{"formula": "tetragonal MgHf4In5", "sg": "P4/mmm, tetragonal", "case": "(101)-oriented surface, 9.2 Å film", "xc": "PET-OMAD-S (machine-learned potential)", "γ_surf [J/m2]": 1.41}
{"formula": "Cs2InCrBr6", "sg": "Fm-3m", "xc": "r2SCAN+rVV10", "remark": "not the ground state", "highest spin magnetic moment among all atomic sites [Bohr magnetons]": 3.012}
{"formula": "rhombohedral SrPbSe2", "sg": "R-3m, rhombohedral", "xc": "HSE06", "lattice parameter a [angstrom]": 4.403, "cell length c [angstrom]": 21.64, "crystallographic density Dx [g/cc]": 6.208, "average nearest-neighbour interatomic distance [angstrom]": 3.115, "closest atom–atom distance [angstrom]": 3.114}
{"formula": "monoclinic MnRhCl6", "sg": "C2, monoclinic", "case": "2D sheet, 1 layer", "xc": "rev-vdW-DF2", "E_vac − E_VBM [eV]": 6.43}
{"formula": "hexagonal ScRh6As4", "sg": "P-6m2, hexagonal", "case": "neutral As vacancy (6-fold site), 33-atom cell", "xc": "r2SCAN", "avg. 1NN radial relaxation around the defect (+ outward, − inward) [angstrom]": -0.030, "maximum change in position of a host atom [angstrom]": 0.665}
{"formula": "tetragonal Ag2CuTiS4", "sg": "I-42m, tetragonal", "case": "vanadium atom occupying a Ti lattice site, 1 in 4", "xc": "HSE06", "substitution energy [eV]": 0.59}
{"formula": "tetragonal PdCr2Te4", "sg": "I4_1/amd, tetragonal", "case": "neutral Te-on-Cr antisite, 28-atom cell, from the pure elements", "xc": "PET-OMat-S (machine-learned potential)", "formation enthalpy [eV]": 0.98}
{"formula": "ZrCoPt2", "case": "slab cut parallel to the (100) plane, about 8 Å thick ({110} on the underlying tetragonal axes), with Fe for the outermost Co", "xc": "r2SCAN", "density of electronic states g(E) within roughly 0.2 eV on either side of the Fermi level [states/eV per atom]": 0.677, "near-EF spin polarization [%]": -16.24, "highest spin magnetic moment among all atomic sites [Bohr magnetons]": 3.481}
{"formula": "rhombohedral PtCoO2", "sg": "R-3m, rhombohedral", "case": "F atom occupying an O lattice site, 1 in 14", "xc": "N12", "remark": "doubtful: it includes the strain energy of another functional's geometry", "substitution energy [eV]": 0.71}
{"formula": "tetragonal LaPdGeP", "sg": "P4/nmm, tetragonal", "xc": "HSE06", "density of electronic states g(E) within roughly 0.4 eV on either side of the Fermi level [states/eV per atom]": 0.378}
{"formula": "tetragonal NbVAl2", "sg": "P4/mmm, tetragonal", "case": "neutral vanadium vacancy, 32-atom cell", "xc": "mBEEF", "density of electronic states g(E) within roughly 0.4 eV on either side of the Fermi level [states/eV per atom]": 0.591}
{"formula": "orthorhombic ordered Hf0.5Zr0.5Cu3", "sg": "Pmm2, orthorhombic", "case": "neutral Cu vacancy (site 4 of 4), 32-atom cell, from the pure elements", "xc": "PET-OMat-S (machine-learned potential)", "formation enthalpy [eV]": 1.03}
{"formula": "CaRuPb2O6", "sg": "P21/c", "xc": "SevenNet-l3i5 (machine-learned potential)", "Debye temperature (elastic) [K]": 293.1}
{"formula": "GaAl2P2Sb", "sg": "Cm", "xc": "MACE-MPA-0 (machine-learned potential)", "lowest q = 0 optical phonon frequency ν_opt (minus sign if imaginary) [cm^-1]": 82.87}
{"formula": "Sr2RuAlO6", "sg": "Fm-3m", "case": "Ba substituting for Sr, 1 in 8", "xc": "SCAN+rVV10", "remark": "not the ground state; doubtful: it includes the strain energy of another functional's geometry", "substitution energy [eV]": 0.38}
{"formula": "rhombohedral InGa6N7", "sg": "R3, rhombohedral", "case": "neutral N vacancy (site 3 of 3), 28-atom cell", "xc": "r2SCAN", "avg. 1NN radial relaxation around the defect (+ outward, − inward) [angstrom]": -0.030, "maximum change in position of a host atom [angstrom]": 0.077}